| Crystal | Space group | System | Theory | Remark | Result |
|---|---|---|---|---|---|
| USbTe | P4/nmm | neutral Sb-on-Te antisite, 24-atom cell, from the pure elements | HSE06 | doubtful: it includes the strain energy of another functional's geometry | formation enthalpy 1.25 eV |
| AlB6N7 | No. 5 | neutral H interstitial (H_i), calculated in a cell of 56 atoms | mBEEF | - | total spin moment ms of the cell 1 Bohr magnetons; largest atomic spin magnetic moment 0.353 Bohr magnetons |
| Al2Cu | - | thin (010)-oriented layer, film thickness ~8 Å, {110}-oriented with respect to the parent cubic axes | HISS+SOC | - | work function φ 4.31 eV |
| NbMoAlC | No. 186 | neutral missing Al atom (VAl), 32 atoms per supercell, pure elements as reference | r2SCAN+SOC | doubtful: it includes the strain energy of another functional's geometry | formation enthalpy 2.65 eV |
| arsenic monosulfide (AsS) | No. 12 | neutral S-on-As antisite defect (SAs), As-rich limit, 36-atom supercell | PET-MAD-S 1.6 (machine-learned potential) | doubtful: it includes the strain energy of another functional's geometry | formation enthalpy 1.79 eV |
| NaBC | No. 194 | - | HSE06 | - | calculated electronic band gap 1.70 eV |
| In6P4AsSb | No. 156 | Ge atom occupying an As lattice site (GeAs), site fraction 1/4 | r2SCAN | doubtful: the moment doesn't fit the electron count, so bands are partly filled on this k-mesh | total spin moment ms of the cell 0.556 Bohr magnetons; largest atomic spin magnetic moment 0.062 Bohr magnetons |
| Ru2CoAl3 | No. 123 | (1 0 1)-oriented surface, film 11.1 angstroms in thickness | HISS | doubtful: it includes the strain energy of another functional's geometry | surface energy 2.86 J m⁻² |
| Ag15In4Bi | No. 123 | neutral missing Ag atom (VAg) (site 3 of 6), calculated in a cell of 40 atoms | PBEsol | - | density of states within about 0.4 eV of the Fermi energy 0.312 states/eV per atom |
| CoPdNi2 | No. 123 | (1 1 0)-oriented surface, film 3.6 angstroms in thickness | r2SCAN | - | calculated electronic band gap 0.00 eV |
| LaIrPdGa2 | No. 129 | (1 0 0)-oriented surface, film 6.4 angstroms in thickness | r2SCAN+SOC | - | work function φ 3.90 eV |
| MnCuFeGe3 | Imma | - | LDA | - | density of states within about 0.4 eV of the Fermi energy 0.737 states/eV per atom; DOS spin polarization near EF -8.67 %; largest atomic spin magnetic moment 1.321 Bohr magnetons |
| ordered PtSe1.8Te0.2 | No. 1 | Fe atom occupying a Pt lattice site (FePt) (site 5 of 5), site fraction 1/10 | rVV10 | - | substitution energy E_sub 0.60 eV |
| CuNi3Sn2Sb | No. 8 | neutral Ni-on-Sn antisite defect (NiSn) (6-fold site), 35 atoms per supercell, pure elements as reference | r2SCAN+rVV10 | - | formation enthalpy 1.86 eV |
| MnFe7 | No. 65 | (1 0 0)-oriented surface, film 4.2 angstroms in thickness | HSE12s | doubtful | work function φ 3.54 eV |
| ordered Cs0.5K0.5CdSb | No. 164 | neutral Sb-on-Cd antisite defect (SbCd), calculated in a cell of 24 atoms | r2SCAN | - | mean outward relaxation of the nearest neighbours around the defect 0.091 Å; maximum change in position of a host atom 0.265 Å |
| Co2PtNi3Al6 | - | (100) film, about 12 Å thick ({102} on the underlying tetragonal axes), with Ru for the outermost Co | HSE06 | doubtful | work function φ 4.81 eV |
| FeCo3Ga2 | P4/mmm | (101) surface, 8.1 Å film | HISS | - | magnetic moment per atom 1.41 μB per atom |
| Zr6AuAg | No. 139 | neutral missing Zr atom (VZr) (next to 12 Zr), calculated in a cell of 32 atoms | r2SCAN | - | density of states within about 0.4 eV of the Fermi energy 0.930 states/eV per atom |
| In3SnBi | No. 12 | Ga atom occupying an In lattice site (GaIn) (next to 3 Bi, 6 In and 3 Sn), site fraction 1/18 | PBEsol | doubtful: the cells may differ in a second way, such as a distortion that only some of them made, so their differences needn't come from the stated change | substitution energy E_sub 0.19 eV |
| MgPt7 | No. 225 | - | OFR2 | - | density of states within about 0.4 eV of the Fermi energy 1.028 states/eV per atom |
| Pb2CdTe3 | No. 71 | (0 0 1)-oriented surface, film 13.2 angstroms in thickness | HSE06 | - | calculated electronic band gap 1.01 eV |
| MoRhPt | I4mm | (110) surface, 3.9 Å film | r2SCAN+SOC | - | work function φ 4.87 eV |
| RhCu2Al4 | No. 65 | neutral Cu-on-Rh antisite defect (CuRh), 42 atoms per supercell, pure elements as reference | vdW-DF | doubtful: it includes the strain energy of another functional's geometry | formation enthalpy 1.97 eV |